DFT results

[transition-state theory on r2SCAN+rVV10] bare Mo(110) surface, reaction Mo(CO)6 → Mo(CO)5* + CO* at a full inhibitor layer of benzenethiol (bound by PhSH → C6H5* + S* + ½ H2; 2.0 per nm²), surface cell area 1.54 nm², p = 10 Pa (remark: not checked against measurements; with estimated vibrations): log10 of the first-order pre-exponential factor for reaction of the adsorbed species in s⁻¹ at 250 °C = 9.0, log10 k_fwd (k_fwd in s⁻¹, adsorbed reactant) at 250 °C = 5.7